DFT results

At the r2SCAN+rVV10 + harmonic transition-state theory on rescaled r2SCAN geometries and vibrations level, sulfur hopping between interstitial positions in Si2Ti (space group Fddd) (in its stable configuration S displaces one Si atom and occupies its site, shortest axis a, longest axis c, slowest diffusion, along [100]) (remark: not checked against measurements; the lowest interstitial has a host atom off its site, which may take a high barrier to reach; most of the impurity would be trapped at vacancies, so a measured diffusivity would be lower) shows a log10 of the diffusion coefficient in m²/s at 800 °C of -13.1 and a log10 D_0 (D_0 in m²/s, T = 400 °C) of -7.4.